DFT results

- ordered ZrSnS2Te1.5Se0.5, two-dimensional crystal: revPBE energy of formation -0.8 eV per atom
- Mg2Zn2SSeTe2 [Pm]: GGA-PBEsol energy of formation -0.8 eV per atom
- BiSb3Se6 [R3m]: SCAN (remark: doubtful: it includes the strain energy of another functional's geometry) energy of formation -0.2 eV per atom
- PbSnCdCl6 [P312, no. 149]: r²SCAN (remark: doubtful: it includes the strain energy of another functional's geometry) energy of formation -1.2 eV per atom
- 2H-LaBr2 [P63/mmc]: PBE+D3(BJ) energy of formation -2.0 eV per atom
- ordered Hf0.5Ti0.25Zr0.25Se1.75Te0.25, two-dimensional crystal: MACE-MPA-0 (machine-learned potential) energy of formation -1.2 eV per atom
- ordered WS1.5Se0.5 [Pm, no. 6], two-dimensional crystal, 1 layer: MACE-MPA-0+D3(BJ) (machine-learned potential) energy of formation -0.8 eV per atom
- PtRhRu2 [Pmm2, no. 25]: GGA-PBEsol energy of formation 0.1 eV per atom
- MoO3-II [P21/m], sheet, 1 layer: rev-vdW-DF2 energy of formation -2.1 eV per atom
- K6Cl5Br [P2/m, no. 10]: GGA-PBE energy of formation -2.0 eV per atom
- Ga10AlSbP12 [P1]: PBEsol+D3 (remark: doubtful: it includes the strain energy of another functional's geometry) energy of formation -0.3 eV per atom
- CrTiBr5Cl, two-dimensional crystal: GGA-PBE (remark: doubtful: it includes the strain energy of another functional's geometry) energy of formation -1.2 eV per atom
- Mg3SeO6 [R-3, no. 148]: GGA-PBEsol energy of formation -2.0 eV per atom
- MgCdZn3O5 [Cm]: MACE-MPA-0 (machine-learned potential) energy of formation -1.7 eV per atom
- ordered Fe2As0.5P0.5 [P4mm, no. 99]: rev-vdW-DF2 (remark: not the ground state; doubtful: it includes the strain energy of another functional's geometry) energy of formation -0.2 eV per atom
- Al2NiTa [I-4m2, no. 119]: PET-OMat-S (machine-learned potential) energy of formation -0.2 eV per atom
- WReS2TeSe [Pm]: PBE+D3(BJ) energy of formation -0.4 eV per atom
- VTiSi4 [P21/m, no. 11]: PET-OMat-S (machine-learned potential) energy of formation -0.4 eV per atom
- Co2NbScSb2 [R3m, no. 160]: MACE-MPA-0 (machine-learned potential) energy of formation -0.6 eV per atom
- corundum-type In2O3 [R-3c]: r²SCAN energy of formation -1.8 eV per atom [expt.: formation enthalpy = -925.92 kJ/mol (α, 298 K)]
- In2NP [P3m1, no. 156]: PBE+D3(BJ) (remark: doubtful: it includes the strain energy of another functional's geometry) energy of formation 0.1 eV per atom
- TaSiC2 [R3m]: PET-MAD-S 1.6 (machine-learned potential) energy of formation -0.1 eV per atom
- W2VTaO11 [R3m, no. 160]: PBE+D3(BJ) energy of formation -2.3 eV per atom
- BiPd2LiO4 [P4/nmm, no. 129]: SevenNet-0 (machine-learned potential) energy of formation -1.1 eV per atom